Simulation summary

An O atom (bonded to 2 In and 2 Ga; 2.80 Å from the defect) at an O vacancy with one H 4.4 Å away (charge +1; as H on metal; the missing O was bonded to 1 In and 2 Ga; the metals nearest to the vacant site are Ga at 2.1 Å, Ga at 2.5 Å, In at 2.7 Å, In at 3.1 Å and Ga at 3.2 Å) in amorphous In-Ga-O with In:Ga = 2:1 was studied in HSE06 on r2SCAN geometries (remark: such values missed their lab check; a learned potential made the glass), where its ¹⁷O quadrupole coupling constant (C_Q) equals -1.63 MHz.

Within TASK, an O vacancy with added 2 Cl near the interface of SiO2 on Si(001) (model 2) (0.8 Å from interface 1 on the Si side) (remark: one site in one model; one charge is only metastable; includes a wider rearrangement of the stack; the same calculation in HSE06 missed its lab check) is found to have an ε(+2/0) − E_VBM, Si of -1.22 eV, an ε(+1/0) − E_VBM, Si of -2.22 eV and an ε(0/-1) − E_VBM, Si of 2.63 eV.

The removal of one surface atom as NH3(g) on GaN(0001) at θ(F) = 0.75 ML with respect to top-layer Ga, with 3.8 × 10¹⁴ HF cm⁻² adsorbed (1.05 nm² supercell) was studied in RPBE//r2SCAN+rVV10 (remark: not checked against measurements; a rebuilt layer, which a real surface needn't reach; an upper bound; the polar slab has an unscreened field), where its energy cost of removal at the easiest site found, with any ligands abstracted from the surface equals 1.31 eV.

Within r2SCAN+rVV10, a C atom (bonded to H and C, and to 2 Ru of the surface) of intact adsorbed C2H2 on Ru(0001) fully covered with fcc-site H (coverage 0.99 × 10¹⁴ cm⁻²) (remark: at best metastable, as a reacted form is lower; a bond of the surface opens) is found to have a bond length d(C-H) of 1.09 angstrom, an interatomic distance between bonded C atoms of 1.39 angstrom, a shortest C–Ru bond length to the surface of 2.04 angstrom, a max. C-Ru bond length (adsorbate-substrate) of 2.20 angstrom and a height above the topmost non-hydrogen atom of the adsorbate-free surface of 1.8 angstrom.

Within r2SCAN molecular dynamics, the recoil ejection of AlCl from the surface of initially bare Al(100), then modified (added Cl: 3.1 per nm²) (kick along the outward normal to the group fragment of 1 Al and 1 Cl as a whole with ligands that it shared with its neighbours, which has 6 Al-Al and 1 Cl-Al bonds to the surface and whose Al lies 3.98 Å below the highest atom, 1.27 nm² cell at 0 K, one trajectory after a recoil of 4.351 eV) is found to have a rise of the fragment of 1 Al and 1 Cl (at 15.17 fs) of 0.54 Å, a rise of the fragment of 1 Al and 1 Cl (at 31.4 fs) of 1.07 Å, a rise of the fragment of 1 Al and 1 Cl (at 49.19 fs) of 1.57 Å, a rise of the fragment of 1 Al and 1 Cl (at 67.57 fs) of 2.02 Å, a rise of the fragment of 1 Al and 1 Cl (at 93.01 fs) of 2.54 Å and a rise of the fragment of 1 Al and 1 Cl (at 120.28 fs) of 3.01 Å.

Within r2SCAN+rVV10, a wurtzite-phase Al0.67Sc0.33N (0001) layer between two grounded Ti-terminated TiN (111) contacts (8 cation planes thick, ordered alloy with zigzag chains of the rarer cation, rock-salt TiN strained to fit the film, abrupt single-domain model, polarized from bottom to top, with one added H atom in the layer of cation plane 3 from the bottom, one per 55 Å², neutral cell, planes counted from the interface that the polarization points away from) (remark: not checked against measurements; the electrode is strained by up to 5.6%) is found to have a Bader charge averaged over the cations in cation plane 1 of 2.13 e, a Bader charge averaged over the cations in cation plane 2 of 2.23 e, a Bader charge averaged over the cations in cation plane 3 of 2.23 e, a Bader charge averaged over the cations in cation plane 4 of 2.22 e, a Bader charge averaged over the cations in cation plane 5 of 2.22 e and a Bader charge averaged over the cations in cation plane 6 of 2.22 e.

Within HSE06-D3(BJ)//r2SCAN+rVV10, the reaction Sc(OCH3)* + 2 F* → Sc vacancy + ScF2(OCH3)(g) at a top Sc atom (originally bonded to 6 F) on sixfold-coordinated site on ScF3(100) (1.62 nm² supercell) (remark: not checked against measurements; includes a rearrangement of the surface; the vacancy's form may be peculiar to r2SCAN+rVV10) is found to have a desorption energy of the etching product of 5.13 eV.

V single atom on free-standing 1L h-BN with a 5-7-7-5 Stone-Wales defect (adsorption site on approach from below) was studied in r2SCAN+rVV10 (remark: the atom heals the defect), where its net Bader charge of V equals 0.22 e, its V magnetic moment (Hirshfeld) equals 4.44 Bohr magnetons, its total spin moment of the cell equals 5 Bohr magnetons and its nearest-neighbour V–N distance equals 2.26 angstrom.

Within rev-vdW-DF2, the band of the antisymmetric N-C stretch of CH2 bonded to C and N (mixed with the rock of CH3 bonded to C; 3 modes per cell) at the reacting site after the step O-H* + Hf(NEt2)4 → O-Hf(NEt2)3* + HNEt2 on hydroxylated α-cristobalite SiO2(101) (single silanols, 4.9 OH/nm²) (1.6 nm² surface cell) (remark: not checked against measurements; the product may have lower forms) is found to have a per-cell infrared absorption intensity for light polarized normal to the surface of 36 km/mol.

Within rev-vdW-DF2, Co(iPr-amd)2 adsorbed on Co/Si-terminated CoSi(100) precovered with 20.5 Co per nm² (1.56 nm² cell, iPr-amd: N,N'-diisopropylacetamidinate) is found to have a shortest Co-Co bond length at the adsorbate/surface interface of 2.32 angstrom, a shortest N–Co bond length between adsorbate and surface of 1.92 angstrom, a d_max(C-C) within the adsorbate of 1.54 angstrom, a maximum C–N bond distance in the adsorbate of 1.50 angstrom and a maximum Co–N bond distance in the adsorbate of 2.04 angstrom.

Within rev-vdW-DF2, an ordered monolayer of the sulfonic acid C8H18O3S (R-SO3H → RSO3* + H*, R = octyl, H* on a surface anion) on adsorbate-free AlN(10-10) (grafting density 3.24 molecules/nm², 1 per simulation cell) (remark: this kind of calculation missed its lab check; such tilts were far too large) is found to have a chain tilt with respect to the substrate normal of 50 degrees.

Within DFT (r2SCAN), the (1 0 0) SrTiO3 surface in No. 221 (cubic perovskite structure, 15.6 Å slab, relaxed in the 1×1 cell, cut between atomic planes 1.95 Å apart, with Sr and O outermost on one side and Ti and O on the other, on the side cut with Ti and O outermost, for the O atom 1.93 Å below the outermost atom) (remark: in r2SCAN the structure is unstable, or nearly so, even before it's strained; may depend on the slab's thickness) is found to have an outward displacement from the ideal bulk position of 0.00 angstrom, a lateral displacement relative to the bulk-terminated position of 0.03 angstrom, a Bader charge of -1.28 e and a shortest O-Ti interatomic distance of 1.845 angstrom.

Within DFT (r2SCAN), interfacial Mn at coincident Rh(111)/Ti(0001) (energetically preferred site, coverage of one solute per 1.00 nm², surface cells matched 16:13, misorientation 13.9°, Ti in-plane strains 1.6% and 1.6%) (remark: an idealized interface, with no sites tried inside the Ti) is found to have a r_min(Mn–Rh) measured from the solute of 2.66 angstrom, a Bader partial charge of the Mn impurity atom of 0.89 e, an on-site moment of the Mn solute by Hirshfeld population analysis of 3.77 Bohr magnetons and a Mn solute Voronoi volume of 14.1 Å^3.

Within DFT (PBEsol), the band of the symmetric Mo-O stretch of O bonded to Ir and Mo (one mode per cell) at the reacting site after the step MoO2Cl2 → MoO2Cl* + Cl* on bare Ir(111) (1.0 nm² cell) (remark: the product may have lower forms) is found to have a mean length of the bonds involved in the stretch of 1.773 angstrom.

Within PBEsol on rescaled RPBE geometries, a B interstitial in Fe in No. 229 (FM host, energetically favoured site, B surrounded by 6 Fe atoms, relative to α-B (rhombohedral)) (remark: the same calculation in RPBE missed its lab check on heats of solution) is found to have a heat of solution without zero-point correction of 1.05 eV.

Within HSE06+D3(BJ), V_W near the a-Al2O3/1L-WSe2 interface (monolayer WSe2 side of interface 2, 3.2 Å in, site with 6 Se neighbours) (remark: one site in one model; a metastable level; includes a wider rearrangement of the stack; the carrier is trapped on other atoms nearby; not converged with the cell's size; a broken-symmetry spin state; this method missed its lab check) is found to have a (-2/-3) charge transition level above the VBM of monolayer WSe2 of 0.99 eV, a thermodynamic (-2/-3) charge-state transition level below the CB minimum of single-layer WSe2 of 0.76 eV, a trap energy E_T − E_V for the -2/-3 transition, with respect to the a-Al2O3 valence band of 3.17 eV and a thermodynamic transition level (-2/-3), energy below the conduction band minimum of amorphous Al2O3 of 2.26 eV.

An N atom (bonded to 2 C and Ta, and to Al of the surface; N-C 1.48 to 1.49 Å, N-Ta 2.44 Å, N-surface Al 1.94 Å) of intact adsorbed Ta(NMe2)5 on bare alpha-Al2O3 (0001) (coverage 0.73 × 10¹⁴ cm⁻²) was studied in r2SCAN+rVV10 (remark: partly dissociated, with a bond stretched by over 18%; at best metastable, as a reacted form is lower), where its height above the topmost non-hydrogen atom of the adsorbate-free surface equals 2.3 angstrom.

Within DFT (r2SCAN), IrO2 in No. 136 (rutile-type lattice, shear plane (001), shear direction [010], with relaxation of all other stresses) (remark: run without spin, though a magnetic state lies lower at the highest stress) is found to have a lowest Christoffel eigenvalue ρv² over all propagation directions at 35% shear strain of 6.7 GPa.

A Pd-for-Ga substitution in zinc-blende GaP in No. 216 (ground-state structure at each charge state q) was studied in DFT (r2SCAN) (remark: the spin is unsure; not checked against measurements), where its ΔV_rel (q = -1, E_F = E_V) equals -1.2 Å^3, its relaxation volume at charge -1, Fermi level at the bottom of the conduction band equals 1.8 Å^3, its lowest (most negative or least positive) strain derivative of the formation energy among defect orientations, (001) biaxial tension, charge state -1, Fermi level at the valence band maximum equals -32 meV/%, its upper bound over defect orientations of the formation energy change per unit tensile biaxial strain in the (001) plane, charge -1, Fermi level at VBM equals 27 meV/%, its strain derivative of the defect formation energy for uniaxial stress along [110] (tensile strain positive), charge state -1, E_F at the VBM, minimum over defect orientations equals -56 meV/% and its max ∂E_form/∂ε for [110] uniaxial stress, tension positive, maximum taken over orientations, charge state q = -1, ε_F = VBM equals 25 meV/%.

Within LAK on r2SCAN geometries, an O atom (bonded to 2 Ga and 1 Zn; 3.97 Å from the defect) at an O vacancy holding one H (charge -1; as H on metal; the missing O was bonded to 2 Ga and 1 Zn; nearest metals Ga at 1.7 Å, Zn at 2.0 Å, Ga at 2.5 Å, Zn at 3.0 Å and Ga at 3.1 Å) in amorphous Ga-Zn oxide (Ga:Zn = 2:1) (remark: such values missed their lab check; a learned potential made the glass; metals trap two of the electrons) is found to have a ¹⁷O quadrupole coupling constant (C_Q) of 5.87 MHz.

Within CCSD(T)//ωB97X-D3(BJ), the gas-phase dissociative ionization e⁻ + ZnCl2(SMe2) → ZnCl2⁺ + Me2S + 2 e⁻ (remark: not checked against measurements) is found to have a thermochemical reaction threshold ΔE(0 K) of 12.52 eV.

the conversion of adsorbed Hf(NH3)Br3 to adsorbed Hf(HBr)(NH2)Br2 on the Hf/N-terminated HfN(100) surface was studied in RPBE//rev-vdW-DF2 (remark: this method puts whole depositions too far uphill; a structure isn't fully relaxed; a bond is so stretched that an adsorbate may be little more than its pieces), where its reaction energy for separately adsorbed reactants and products equals 1.24 eV.

The etch step (*Ge)GeH2F + H2O(g) → *GeH + GeH2F(OH)(g) (H2O breaking the last Ge-Ge back bond) on Ge(111), with one H on each top Ge atom (1.25 nm² cell) was studied in RPBE//r2SCAN+rVV10 (remark: r2SCAN+rVV10 missed its lab check on barriers), where its ΔE‡ relative to the adsorbed reactants equals 1.41 eV, its ΔE‡ measured from the separated reactants equals 1.47 eV, its backward barrier from the surface-bound products equals 1.26 eV and its overall reaction barrier, taken as the greatest climb from any state to a later one on the energy profile including desorption equals 1.47 eV.

Within transition-state theory on PBEsol with r2SCAN+rVV10's prefactor, a single Co adatom at a B step (with a triangular microfacet) of Au(111) (remark: the same calculation in r2SCAN+rVV10 missed its lab check on barriers) is found to have a per-path rate constant for hopping along the foot of the step at 25 °C of 3.6e+06 s⁻¹, a per-path rate constant for hopping along the foot of the step at 100 °C of 5.4e+07 s⁻¹, a per-path rate constant for hopping along the foot of the step at 250 °C of 1.2e+09 s⁻¹ and a per-path rate constant for hopping along the foot of the step at 400 °C of 6.6e+09 s⁻¹.